DFT results

compound; space group; case; theory; remark; result
Al2O3 on cation-terminated In0.5Ga0.5As(001); -; "Ga atom (bonded to 1 H at 1.55 Å, 1 O at 1.91 Å and 2 As at 2.46 to 2.58 Å; 0.5 Å into the In0.5Ga0.5As from the interface) in a stack"; PBEsol ΔSCF on HSE06 geometries; "atoms' shifts narrowly missed their lab check; one small model of the interface; the alloy is an ordered stand-in"; "core-level Ga 2p binding-energy shift (relative to the mean line inside the In0.5Ga0.5As) -0.05 eV; initial-state part of the Ga 2p shift (relative to the mean line inside the In0.5Ga0.5As) -0.46 eV; final-state (screening) part of the Ga 2p shift (relative to the mean line inside the In0.5Ga0.5As) 0.41 eV"
Ti(NH₂)I₂ adsorbate on the N/Ti-terminated TiN(100) facet; -; -; rev-vdW-DF2; -; "shortest bond from adsorbate Ti to surface N 1.95 Å; shortest bond from adsorbate Ti to surface Ti 2.88 Å; shortest bond from adsorbate I to surface Ti 3.07 Å; shortest bond from adsorbate N to surface Ti 2.17 Å; Ti-I bond length within the adsorbate 2.68 Å; Ti-N bond length within the adsorbate 2.01 Å"
melt-quenched amorphous InGaZnO₄ (quench rate 3 K/ps); -; "O atom (bonded to 1 In, 1 Ga and 1 Zn; to 1 In, 2 Ga and 1 Zn without the defect; 3.69 Å from the defect) at interstitial H (charge -1; as H on metal; nearest metals Zn at 1.6 Å, In at 1.8 Å, In at 3.4 Å, In at 3.4 Å and Zn at 3.4 Å)"; LAK on r²SCAN geometries; "such values missed their lab check; a learned potential made the glass; usually not the lowest form at this charge; includes a lasting rearrangement of the glass"; quadrupole coupling C_Q of ¹⁷O -2.77 MHz
gas-phase DEA channel Fe(O₂CH) + e⁻ → Fe⁻ + O₂CH; -; -; B2GP-PLYP-D3(BJ)//ωB97X-D3(BJ); "not checked against measurements; a ground state's spin is unsure"; thermochemical threshold energy at 0 K 3.76 eV
neutral Al atom interacting with a neutral Rh atom in vacuum; -; lowest electronic state found, head-on collision, by centre-of-mass energy; scalar-relativistic Hartree-Fock; not checked against measurements; "distance of closest approach (at 1 eV) 1.866 Å; distance of closest approach (at 3 eV) 1.720 Å; distance of closest approach (at 10 eV) 1.488 Å; distance of closest approach (at 30 eV) 1.255 Å; distance of closest approach (at 100 eV) 0.995 Å; distance of closest approach (at 300 eV) 0.753 Å"
the gas-phase dissociative ionization e⁻ + SnCl2(NMe3) → SnCl2 + NMe3⁺ + 2 e⁻; -; -; B2GP-PLYP-D3(BJ)//ωB97X-D3(BJ); not checked against measurements; thermochemical threshold energy at 0 K 8.94 eV
GaN (gallium(III) nitride); #186; Ga vacancy at the threading mixed (a+c) dislocation, Burgers vector 1/3⟨11-23⟩, line along [0001], glide plane (1-100), lowest core structure found, one defect per 10.4 Å of line; HSE06 on r²SCAN geometries; "the same calculation in r2SCAN missed its lab check in Si; the core shifts or is rebuilt, so it depends on the defects' spacing; may not be converged with the cell's size; a neighbour fills the vacancy at the core or in the bulk"; "binding energy to the dislocation (positive if they attract, Fermi level at mid-gap, charge +1 at the core and -1 in the bulk) 5.89 eV; binding energy to the dislocation (positive if they attract, charge +1) 6.92 eV; binding energy to the dislocation (positive if they attract, charge -1) 5.48 eV; binding energy to the dislocation (positive if they attract, charge -3) 3.71 eV"
diffusion of the Co self-interstitial in bulk CoSi2; -; -; RPBE+D4; "the same calculation in r2SCAN missed its lab check; its dispersion energy is unsure"; migration barrier 2.76 eV